hydroxylated (101) face of α-cristobalite SiO<sub>2</sub> with 4.9 OH nm⁻² present as single silanols, band of the O-H stretch of OH bonded to Hf and Si (one mode per cell) at the reacting site after the step O-H* + HfCp(NMe2)3 → O-Hf(NMe2)3* + CpH, lateral cell size 1.6 nm²
functional: PBEsol
remark: such values missed their lab check in r2SCAN+rVV10; the product may have lower forms
harmonic wavenumber: 3608 cm-1

CaF2 in Fm-3m, interstitial H next to interstitial H, charge 0, D3d symmetry, local vibrational mode: the 2nd highest of 3, mainly a rattling of the whole H2 molecule, 2-fold degenerate
functional: PBEsol at r2SCAN's lattice
harmonic wavenumber: 701 cm-1